Calculated properties

Calculations on gaseous GaMe(OH2) (name: aqua(methyl)gallium) with ωB97X-D3(BJ) yield a Hirshfeld atomic charge of Ga of 0.13 e, a Hirshfeld charge of the methyl ligand of -0.27 e and a Hirshfeld charge on the aqua ligand of 0.15 e.
Calculations on gaseous PN⁺ (doublet, cation of: phosphorus mononitride) with ωB97X-D3(BJ) yield an E_ZPE of 0.088 eV and an ωe of 1418 1/cm.
Calculations on wurtzite AlN with 16.7% Lu on the cation sublattice ((0001) film, εxx = εyy = -3%, single SQS cell (Al40Lu8N48), single ferroelectric domain) with r²SCAN+rVV10 yield a clamped-ion term e33^(0) of -0.64 C/m², an ionic contribution to the piezoelectric coefficient e33 of 1.77 C/m² and an elastic constant C33 without internal-strain relaxation of 466 GPa.
Calculations on antipolar orthorhombic (Pbca) ZrO2 with Si on 6.25% of the cation sites (clamped to the polar phase's (111) plane at +1% biaxial strain, in its own lowest orientation, one quasi-random Zr30Si2O64 cell) with r2SCAN meta-GGA (remark: not checked against measurements) yield a short lattice constant of the pseudocubic cell of 5.076 angstrom, a middle pseudocubic lattice parameter of 5.109 angstrom and a longest pseudocubic lattice parameter of 5.266 angstrom.
Calculations on Ge–O bond cleavage in GeCl(OH)2-OGeH3 (a cluster model of GeO2) by HF in aqueous solution (microsolvated by 3 extra waters, 1 mol/L etchant, associative route) with ωB97M-V/C-PCM//B3LYP-D4 (remark: this method missed its lab check) yield a Gibbs free energy change from the separated reactants to the product complex at 25 °C of 7.7 kJ/mol.
Calculations on an isolated pair of neutral Ca and Ba atoms (lowest electronic state found, spin-unrestricted) with scalar-relativistic CCSD(T) (remark: unlike r2SCAN's) yield a number of excess majority-spin electrons at a distance of 1 Å of 2 and a number of excess majority-spin electrons at a distance of 1.4 Å of 2.
With HSE06 hybrid DFT, we obtain for the Cu_{Ga} defect in β-gallium(III) oxide (charge -1, spin 1/2, on the Ga site with 6 O at a mean 2.00 Å, about C1 symmetry, nucleus: O with 2 Ga at 1.80 to 1.89 Å and 1 Cu at 2.05 Å, 2.05 Å from the atom with the most spin) a ¹⁷O isotropic hyperfine coupling constant of -17.7 MHz, a ¹⁷O dipolar hyperfine coupling T (A∥ = a_iso + 2T) of -6.09 MHz, a Voronoi atomic spin population ρ of 0.029 electrons, a PAW-sphere s spin population of the atom of 0.002 electrons and a l = 1 component of the spin population in the atom's PAW sphere of 0.026 electrons.
With DFT-LDA, we obtain for ZrO2, polar orthorhombic Pca21 structure, O sublattice 1.56% vacant with no charge compensation (single-domain (001)-oriented film, -2% biaxial strain, Zr32O63 supercell, axis 1 along the long axis, axis 3 along the polarization referenced to fluorite) (remark: not checked against measurements) a C44 of 89 GPa, a C55 of 103 GPa and a C66 of 148 GPa.
With optB86b-vdW, we obtain for a parallel bilayer of SnS2 in AbC BcA stacking (sites lettered from the bottom, anions in capitals) (remark: not checked against measurements) an interlayer shear mode (SM) frequency for rigid layers of 16.7 1/cm and an interlayer breathing mode frequency in the rigid-layer approximation of 31.9 1/cm.
Calculations on dissociative electron ionisation of an isolated NCl2 molecule into NCl⁺, atomic chlorine and 2 outgoing electrons with B2GP-PLYP-D3(BJ)//ωB97X-D3(BJ) (remark: not checked against measurements) yield a thermochemical threshold at 0 K of 12.68 eV.
Calculations on the reaction Rh(cod)(Cp)* + H* → Rh(cod)* + CpH* on Rh(111) precovered with 5.1 H per nm² (1.57 nm² cell, cod: 1,5-cyclooctadiene) with harmonic transition-state theory on RPBE//rev-vdW-DF2 (remark: the path may rise further; a lower path may have been missed; only an estimate, as no saddle converged; may be too fast, as any rise to the separated fragments isn't counted) yield a log10 of the forward rate constant in site⁻¹ s⁻¹ at 200 °C and unit coverages of 6.0, a log10 of the forward rate constant in site⁻¹ s⁻¹ at 300 °C and unit coverages of 7.2 and a log10 of the forward rate constant in site⁻¹ s⁻¹ at 400 °C and unit coverages of 8.1.
Calculations on Cl_{i} diffusion in nickel monosilicide [Pnma, No. 62] (at rest Cl takes a site of Si and pushes that atom out, at the highest saddle for diffusion within the (001) plane, Cl next to 6 Ni and 2 Si, host Si displaced off the lattice sites) with r2SCAN meta-GGA (remark: rough, from a coarse k-mesh) yield a defect relaxation volume of 25.1 Å^3.